DFT results

| Crystal | Space group | System | Theory | Remark | Formation energy from the elements [eV per atom] |
|---|---|---|---|---|---|
| RbKAgP | Ama2 | - | PBEsol+D3(BJ) | doubtful: it includes the strain energy of another functional's geometry | -0.31 |
| Ti3Ag3Pt2 | R-3m | 2 + 2 superlattice | vdW-DF-cx | doubtful: it includes the strain energy of another functional's geometry | -0.30 |